DFT results

At the r2SCAN+U+rVV10 and HSE06 level, Rb3Ti2Cl9 (space group Cmc21) (remark: has imaginary modes) shows a static relative permittivity of 7.
According to DFT-r2SCAN, Cd2Sb2O7 (space group Fd-3m) has a static relative permittivity of 13.
At the r2SCAN and r2SCAN+rVV10 level, Sr2ZnAsP (space group Cmc21) shows a static relative permittivity of 17.
According to DFT-r2SCAN, BiCuW2O8 (space group P-1) has a static relative permittivity of 44.
According to r2SCAN and HSE06, CaPtF5 (space group C2/c) has a static relative permittivity of 6.
According to DFT-r2SCAN, K7Ta(SO4)6 (space group R-3) has a static relative permittivity of 7.
According to DFT-r2SCAN, ordered Ge0.25Si0.75 (space group P-4m2) has a static relative permittivity of 12.
At the r2SCAN+U+rVV10 and HSE06 level, Tl2Mn(SO4)2·6H2O (space group P21/c) shows a static relative permittivity of 8.
At the r2SCAN and r2SCAN+rVV10 level, Ba2GeTe2S2 (space group P21/m) shows a static relative permittivity of 11.
According to DFT-r2SCAN, CaGe(BO3)2 (space group R-3) has a static relative permittivity of 9.
According to DFT-r2SCAN, La4NS3Cl3 (space group P63mc) has a static relative permittivity of 16.
At the r2SCAN and r2SCAN+rVV10 level, C3HO6Tb (space group Pnma) (remark: has imaginary modes) shows a static relative permittivity of 7.
At the DFT-r2SCAN level, BaSiB2Se6 (space group P1) shows a static relative permittivity of 11.
According to r2SCAN+U and HSE06, LuWO4 (space group P2/c) has a static relative permittivity of 18.
At the DFT-r2SCAN level, YWN3 (space group P21/m) shows a static relative permittivity of 19.
According to DFT-r2SCAN, LaSi3N5 (space group P212121) has a static relative permittivity of 14.
At the r2SCAN+U and HSE06 level, MgV4O10 (space group P-1) shows a static relative permittivity of 8.
According to DFT-r2SCAN, CsCa(CO3)F (space group P-62m) has a static relative permittivity of 7.
At the DFT-r2SCAN level, LiPrO2 (space group P21/c) shows a static relative permittivity of 17.
According to DFT-r2SCAN, BiTa7O19 (space group P-6c2) has a static relative permittivity of 52.
According to r2SCAN+U and HSE06, Mg2CoF6 (space group R3) has a static relative permittivity of 5.
At the r2SCAN and r2SCAN+rVV10 level, Hg3ZnS4 (space group P-43m) shows a static relative permittivity of 19.
At the DFT-r2SCAN level, LaCrO4(OH) (space group P21/c) shows a static relative permittivity of 12.
According to r2SCAN and r2SCAN+rVV10, CsAuO (space group I4/mmm) has a static relative permittivity of 7.